DFT results

WAlO4 (space group Cmmm, no. 65), Mo atom occupying a W lattice site (Mo_W), substitution level 1/4 by PBEsol (remark: doubtful: the cell's symmetry or starting geometry may have kept it from a lower structure) -> substitution energy E_sub 0.4 eV
Cd5Zn2Se3Te4 (space group P1), Al substituting for Cd (site 5 of 5), 1 in 10 by r2SCAN+SOC (remark: doubtful: it includes the strain energy of another functional's geometry) -> substitution energy E_sub 0.8 eV
Sr2CaTaO6 (space group P2_1/c, no. 14), Ba atom occupying a Ca lattice site (Ba_Ca), substitution level 1/4 by SevenNet-l3i5 (machine-learned potential) -> substitution energy E_sub 1.5 eV
SrNi4O8 (space group R-3m, no. 166), Sn atom occupying a Ni lattice site (Sn_Ni) (site 1 of 2), substitution level 1/8 by PBEsol -> substitution energy E_sub -2.0 eV
Mo2VReS8 (space group Cm, no. 8), N atom occupying a S lattice site (N_S) (site 6 of 8), substitution level 1/16 by rVV10 -> substitution energy E_sub 0.9 eV
Ba2ScAsO6 (space group Fm-3m), P substituting for As, 1 in 4 by r2SCAN -> substitution energy E_sub -1.6 eV
Y8As4P3S (space group R-3m), Se substituting for P, 1 in 6 by r2SCAN+SOC (remark: doubtful: it includes the strain energy of another functional's geometry) -> substitution energy E_sub -0.7 eV
In4Ga4P3As5 (space group P3m1), Al substituting for Ga (site 3 of 4), 1 in 12 by HSE06 (remark: doubtful: it includes the strain energy of another functional's geometry) -> substitution energy E_sub -0.4 eV
Ti3Ta2NbRu6 (space group P-3m1, no. 164), W atom occupying a Ta lattice site (W_Ta), substitution level 1/8 by r2SCAN -> substitution energy E_sub 1.6 eV
CuIn2S2Se2 (space group C2, no. 5), Br atom occupying a Se lattice site (Br_Se), substitution level 1/10 by r2SCAN+D3(BJ)-ATM -> substitution energy E_sub -1.1 eV
Cu3Sn (space group P6_3/mmc, no. 194), Au atom occupying a Sn lattice site (Au_Sn), substitution level 1/6 by SevenNet-0 (machine-learned potential) -> substitution energy E_sub 0.1 eV
HgZnTe2 (space group P1, no. 1), Cd atom occupying a Zn lattice site (Cd_Zn) (site 1 of 3), substitution level 1/6 by PBEsol -> substitution energy E_sub 0.0 eV
Ba2Cd2As3 (space group C2/m, no. 12), Zn atom occupying a Cd lattice site (Zn_Cd) (site 2 of 2), substitution level 1/12 by N12 (remark: doubtful: it includes the strain energy of another functional's geometry) -> substitution energy E_sub 0.0 eV
Ta2NbMo2S10 (space group P1), N substituting for S (site 5 of 10), 1 in 20 by SOGGA (remark: doubtful: it includes the strain energy of another functional's geometry) -> substitution energy E_sub 1.3 eV
TaPt (space group Pmma, no. 51), Fe atom occupying a Pt lattice site (Fe_Pt), substitution level 1/16 by SevenNet-0 (machine-learned potential) -> substitution energy E_sub 1.3 eV
Pd5Cu2Sb (space group Fmmm, no. 69), Zn atom occupying a Cu lattice site (Zn_Cu), substitution level 1/8 by PET-OMat-S (machine-learned potential) -> substitution energy E_sub -1.0 eV
2H-WS2, Rh atom occupying a W lattice site (Rh_W), substitution level 1/8 by MS0 (remark: doubtful: it includes the strain energy of another functional's geometry) -> substitution energy E_sub 4.0 eV
Hg4Zn3Se2Te5 (space group Cm, no. 8), In atom occupying a Hg lattice site (In_Hg) (site 3 of 4), substitution level 1/12 by PBEsol -> substitution energy E_sub 0.0 eV
Zr5Ga3 (space group P6_3/mcm, no. 193), Hf atom occupying a Zr lattice site (Hf_Zr) (8-fold site), substitution level 1/20 by SevenNet-0 (machine-learned potential) -> substitution energy E_sub 0.1 eV
Pt2CuAl3 (space group P-4m2, no. 115), Ga atom occupying an Al lattice site (Ga_Al) (next to 4 Pt), substitution level 1/12 by r2SCAN -> substitution energy E_sub 0.5 eV
K2AuSb (space group Cmcm, no. 63), Mg atom occupying an Au lattice site (Mg_Au), substitution level 1/8 by mBEEF (remark: doubtful: it includes the strain energy of another functional's geometry) -> substitution energy E_sub 1.2 eV
Y5Ir2Ga (space group Fmmm, no. 69), Hg atom occupying a Ga lattice site (Hg_Ga), substitution level 1/4 by r2SCAN+SOC (remark: doubtful: it includes the strain energy of another functional's geometry) -> substitution energy E_sub -0.3 eV
ZrCo2Zn (space group Fm-3m, no. 225), Al atom occupying a Co lattice site (Al_Co), substitution level 1/16 by r2SCAN -> substitution energy E_sub 0.4 eV
ilmenite-type ZnSnO3 (space group R-3, no. 148), Ta atom occupying a Zn lattice site (Ta_Zn), substitution level 1/8 by HSE06 (remark: doubtful: it includes the strain energy of another functional's geometry) -> substitution energy E_sub -0.5 eV